DFT results

Within GAM, the (010) surface of NaLiTe (space group Pnma) (6.8 Å film) is found to have an ionization potential of 4.5 eV. Within hybrid DFT (HSE06), a (110) slab of magnesium mercury selenide MgHgSe2 (space group I-42d) (8.5 Å film) is found to have an ionization potential of 6.4 eV. Within r²SCAN+rVV10, the (010) surface of Ga3Al2As3Sb2 (space group Cm) (6.2 Å film) is found to have an ionization potential of 5.2 eV. The (110) surface of CaPtP (space group Pmc21) (11.5 Å film) was studied in hybrid DFT (HSE06), where its ionization potential equals 3.6 eV. Within DFT (LDA), the (100) surface of Pb4SnS5 (space group I4/m) (9.3 Å film) (remark: doubtful: the cells may differ in a second way, such as a distortion that only some of them made, so their differences needn't come from the stated change) is found to have an ionization potential of 4.8 eV. Within r²SCAN+D3(BJ), a sheet of hafnium zirconium titanium sulfide HfZrTiS6 (space group Cm) (2 layers) is found to have an ionization potential of 6.5 eV. the CdBeSSe (11-20) surface (space group P3m1) (17.1 Å film) was studied in DFT (r2SCAN), where its ionization potential equals 5.3 eV. Within OFR2, the Al2In3PAs4 (100) surface (space group Imm2) (4.1 Å film) is found to have an ionization potential of 5.3 eV. A sheet of W2S3Se (space group Pc) (2 layers) was studied in rVV10 (remark: doubtful), where its ionization potential equals 4.9 eV. Within rev-vdW-DF2, a (11-20) slab of silver chloride AgCl (space group R3m) (8.4 Å film) is found to have an ionization potential of 6.7 eV. As measured, AgCl (Fm-3m) has an ionisation energy of 6 eV (photoemission threshold). the CuBaBSe3 (001) surface (space group C2/m) (21.2 Å film) was studied in SCAN+rVV10, where its ionization potential equals 4.5 eV. Within HSE03, the (010) surface of Tl2ZrSe3 (space group P21/m) (4.0 Å film) is found to have an ionization potential of 5.9 eV.